DFT results

An ordered monolayer of the alkyne C6H10 (R-C≡CH → RCC* + ½ H2, R = butyl) on clean Ag(111) (4.63 molecules/nm², 1 per cell) was studied in rev-vdW-DF2 (remark: this kind of calculation missed its lab check), where its adlayer thickness from the outermost atom of the uncoated surface to that of the adsorbates, disregarding hydrogen equals 6.4 angstrom.